DFT results

the third transition state in the aqueous cleavage of the Si-N bond of Si(NH2)2(OH)-NHSiH3 (a cluster model of silicon nitride) by H3PO4 with H3O⁺, 3 further explicit waters, etchant at 1 mol/L, its parts already together, associative path; at this point: H transfer by B3LYP-D4/C-PCM => Si-N distance (bond to the leaving group) 1.939 Å, magnitude of the imaginary frequency 756 cm-1
first transition state in the aqueous cleavage of the Si-N bond of SiF3-NHSi(OH)3 (a cluster model of silicon nitride) by HF with H3O⁺, 3 further explicit waters, etchant at 1 mol/L, its parts already together, associative path; at this point: Si-F forms and H transfer by B3LYP-D4/C-PCM => Si-N distance (bond to the leaving group) 1.685 Å, magnitude of the imaginary frequency 219 cm-1, Si-F distance (forming bond) 2.322 Å, angle between the forming bond and the bond to the leaving group 80 degrees
the fifth transition state in the aqueous cleavage of the Si-N bond of Si(NH2)2F-NHSiH3 (a cluster model of silicon nitride) by H3PO4, 2 further explicit waters, etchant at 1 mol/L, associative path; at this point: H transfer by B3LYP-D4/C-PCM => Si-N distance (bond to the leaving group) 1.868 Å, magnitude of the imaginary frequency 526 cm-1
fifth transition state in the aqueous cleavage of the Si-N bond of Si(NH2)3-NHSi(CH3)3 (a cluster model of SiCN) by HF with H3O⁺, 3 further explicit waters, etchant at 1 mol/L, its parts already together, associative path; at this point: H transfer by B3LYP-D4/C-PCM => Si-N distance (bond to the leaving group) 1.931 Å, magnitude of the imaginary frequency 799 cm-1
the third intermediate in the aqueous cleavage of the Si-N bond of Si(NH2)3-N(SiH3)2 (a cluster model of silicon nitride) by HF, 3 further explicit waters, etchant at 1 mol/L, associative path; at this point: adduct by B3LYP-D4/C-PCM => Si-N distance (bond to the leaving group) 1.851 Å
second transition state in the aqueous cleavage of the Si-N bond of Si(OSiH3)(NH2)2-NHSiH3 (a cluster model of silicon oxynitride) by water (helped by H3PO4), 3 further explicit waters, etchant at 1 mol/L, associative path; at this point: 2 H transfers by B3LYP-D4/C-PCM => Si-N distance (bond to the leaving group) 1.723 Å, magnitude of the imaginary frequency 419 cm-1
homogeneous gas-phase protolytic reaction between SiCl₄ and (CH₃)₃CNH₂ producing SiCl₃NHC(CH₃)₃ and HCl by ωB97X-D3(BJ) => Si-N distance (new bond in the first product) 1.68 Å, Si-N Mayer bond order (new bond in the first product) 1.31, Hirshfeld charge on the Si in the first product 0.38 e, H-Cl distance (new bond in the second product) 1.28 Å, H-Cl Mayer bond order (new bond in the second product) 0.99
fifth transition state in the aqueous cleavage of the Si-N bond of Si(NH2)3-NHSiH3 (a cluster model of silicon nitride) by water (helped by ethylenediamine), 3 further explicit waters, etchant at 1 mol/L, associative path; at this point: H transfer by B3LYP-D4/C-PCM => Si-N distance (bond to the leaving group) 1.975 Å, magnitude of the imaginary frequency 519 cm-1
the first intermediate in the aqueous cleavage of the Si-N bond of Si(NH2)2F-NHSiH3 (a cluster model of silicon nitride) by HF2⁻, no further explicit waters, etchant at 1 mol/L, associative path; at this point: adduct by B3LYP-D4/C-PCM => Si-N distance (bond to the leaving group) 1.815 Å
second intermediate in the aqueous cleavage of the Si-N bond of Si(NH2)3-NH2 (a cluster model of silicon nitride) by HO2⁻ (keeping its O-O bond), 3 further explicit waters, etchant at 1 mol/L, associative path; at this point: adduct by B3LYP-D4/C-PCM => Si-N distance (bond to the leaving group) 1.766 Å, Si-O distance (new bond) 1.746 Å, angle between the new bond and the bond to the leaving group 90 degrees
the second intermediate in the aqueous cleavage of the Si-N bond of Si(OH)F2-NHSiH3 (a cluster model of silicon nitride) by F⁻, 3 further explicit waters, etchant at 1 mol/L, associative path; at this point: adduct by B3LYP-D4/C-PCM => Si-N distance (bond to the leaving group) 1.977 Å
the first transition state in the aqueous cleavage of the Si-N bond of Si(NH2)3-NH2 (a cluster model of silicon nitride) by H2O2 (keeping its O-O bond), 3 further explicit waters, etchant at 1 mol/L, associative path; at this point: Si-O forms by B3LYP-D4/C-PCM => Si-N distance (bond to the leaving group) 1.856 Å, magnitude of the imaginary frequency 85 cm-1, Si-O distance (forming bond) 2.508 Å, angle between the forming bond and the bond to the leaving group 74 degrees
first intermediate in the aqueous cleavage of the Si-N bond of Si(NH2)2F-NHSiH3 (a cluster model of silicon nitride) by water (helped by NH4⁺), 3 further explicit waters, etchant at 1 mol/L, associative path; at this point: adduct by B3LYP-D4/C-PCM => Si-N distance (bond to the leaving group) 1.732 Å, Si-O distance (new bond) 1.962 Å, angle between the new bond and the bond to the leaving group 88 degrees
the fourth transition state in the aqueous cleavage of the Si-N bond of Si(NH2)(OH)2-NHSiH3 (a cluster model of silicon nitride) by HF, 3 further explicit waters, etchant at 1 mol/L, associative path; at this point: Si-N breaks by B3LYP-D4/C-PCM => Si-N distance (bond to the leaving group) 2.444 Å, magnitude of the imaginary frequency 154 cm-1
the intermediate in the aqueous cleavage of the Si-N bond of Si(OH)3-NHSiH3 (a cluster model of silicon nitride) by acetic acid, 3 further explicit waters, etchant at 1 mol/L, associative path; at this point: adduct by B3LYP-D4/C-PCM => Si-N distance (bond to the leaving group) 1.976 Å
third transition state in the aqueous cleavage of the Si-N bond of Si(OSiH3)3-NHSiH3 (a cluster model of silicon oxynitride) by water (helped by H3PO4), 3 further explicit waters, etchant at 1 mol/L, associative path; at this point: Si-N breaks by B3LYP-D4/C-PCM => Si-N distance (bond to the leaving group) 2.473 Å, magnitude of the imaginary frequency 135 cm-1
first intermediate (INT1) of H₂SO₄-promoted hydrolytic Si–N scission in the SiN_x model cluster Si(NH₂)₃-NH₂ in water, 3 further explicit waters, etchant at 1 mol/L, its parts already together, associative path; at this point: adduct by B3LYP-D4/C-PCM => Si-N distance (bond to the leaving group) 1.976 Å, Si-O distance (new bond) 1.828 Å, angle between the new bond and the bond to the leaving group 178 degrees
third transition state in the aqueous cleavage of the Si-N bond of Si(OH)3-NHSiH3 (a cluster model of silicon nitride) by water (helped by ethylenediamine), 3 further explicit waters, etchant at 1 mol/L, associative path; at this point: Si-N breaks by B3LYP-D4/C-PCM => Si-N distance (bond to the leaving group) 2.392 Å, magnitude of the imaginary frequency 183 cm-1
first transition state in the aqueous cleavage of the Si-N bond of Si(OSiH3)2(OH)-NHSiH3 (a cluster model of silicon oxynitride) by HF with H3O⁺, 3 further explicit waters, etchant at 1 mol/L, its parts already together, associative path; at this point: Si-F forms and H transfer by B3LYP-D4/C-PCM => Si-N distance (bond to the leaving group) 1.860 Å, magnitude of the imaginary frequency 171 cm-1, Si-F distance (forming bond) 2.433 Å, angle between the forming bond and the bond to the leaving group 174 degrees
third transition state in the aqueous cleavage of the Si-N bond of Si(NHSiH3)F2-NHSiH3 (a cluster model of silicon nitride) by HF with H3O⁺, 3 further explicit waters, etchant at 1 mol/L, its parts already together, associative path; at this point: H transfer by B3LYP-D4/C-PCM => Si-N distance (bond to the leaving group) 1.836 Å, magnitude of the imaginary frequency 928 cm-1
second transition state in the aqueous cleavage of the Si-N bond of Si(NH2)2F-NHSiH3 (a cluster model of silicon nitride) by water, 4 further explicit waters, in pure water, associative path; at this point: H transfer by B3LYP-D4/C-PCM => Si-N distance (bond to the leaving group) 1.727 Å, magnitude of the imaginary frequency 901 cm-1
second intermediate in the aqueous cleavage of the Si-N bond of Si(NH2)2-NH in the ring Si(NH2)2NH(SiH2NH)2 (a cluster model of silicon nitride) by OH⁻, 3 further explicit waters, etchant at 1 mol/L, associative path; at this point: adduct by B3LYP-D4/C-PCM => Si-N distance (bond to the leaving group) 1.804 Å, Si-O distance (new bond) 1.663 Å, angle between the new bond and the bond to the leaving group 95 degrees
first intermediate in the aqueous cleavage of the Si-N bond of SiF3-N(SiH3)2 (a cluster model of silicon nitride) by HF2⁻ with NH4⁺, 3 further explicit waters, etchant at 1 mol/L, its parts already together, associative path; at this point: adduct by B3LYP-D4/C-PCM => Si-N distance (bond to the leaving group) 1.728 Å
fourth intermediate in the aqueous cleavage of the Si-N bond of Si(NH2)F2-NHSiH3 (a cluster model of silicon nitride) by H3PO4, 3 further explicit waters, etchant at 1 mol/L, associative path; at this point: adduct by B3LYP-D4/C-PCM => Si-N distance (bond to the leaving group) 1.947 Å